With LDA, we obtain for a perovskite cell of 8 CaTiO3 units with co-substitution of 2 Ca by Y and 2 Ti by Al (single-domain crystal at 0 K modeled by one zero-stress SQS, strain held fixed, space group P1, pseudocubic lattice constants a ≤ b ≤ c) (remark: the same calculation in r2SCAN+rVV10 missed its lab check; the perovskite cell's tilts and polarity may come from its cation order; the cell is polar, so this may be a frozen ferroelectric's response; r2SCAN+rVV10 overestimates undoped CaTiO3's permittivity) a lowest principal static dielectric constant of 53.2, a median eigenvalue of the static permittivity tensor εs of 58.8 and a largest principal static dielectric constant of 67.2.

Calculations on a (110) superlattice of rock-salt MgO and BeO (1 and 1 cation planes in turn, stress-free, space group P21, pseudocubic axes a ≤ b, single domain at 0 K and fixed strain) with LDA (remark: not checked against measurements; the rock-salt cell is probably only metastable; r2SCAN+rVV10 misses the rise in permittivity seen in real (Be,Mg)O films) yield a lowest principal static dielectric constant of 6.82, a median eigenvalue of the static permittivity tensor εs of 8.05 and a largest principal static dielectric constant of 8.21.

With r²SCAN+rVV10 with PBEsol's Born charges and ε∞, we obtain for perovskite CaTiO3 with 1 Hf for Ti in 8 formula units (stress-free, space group P1, pseudocubic axes a ≤ b ≤ c, single domain at 0 K and fixed strain) (remark: this method missed its lab check; functionals disagree on how polar it is; the cell is polar, so this may be a frozen ferroelectric's response; r2SCAN+rVV10 overestimates undoped CaTiO3's permittivity) a lowest principal static dielectric constant of 123, a median eigenvalue of the static permittivity tensor εs of 140 and a largest principal static dielectric constant of 188.

With r²SCAN+rVV10 with PBEsol's Born charges and ε∞, we obtain for NaCl-type MgO with 4 Be substituted for Mg per 16 formula units (one quasi-random cell, (111) film at 0% biaxial strain, space group P1, pseudocubic axes a ≤ b ≤ c, single domain at 0 K and fixed strain) (remark: this method missed its lab check; for one orientation of the dopants; r2SCAN+rVV10 misses the rise in permittivity seen in real (Be,Mg)O films) a lowest principal static dielectric constant of 8.69, a median eigenvalue of the static permittivity tensor εs of 9.09 and a largest principal static dielectric constant of 11.0.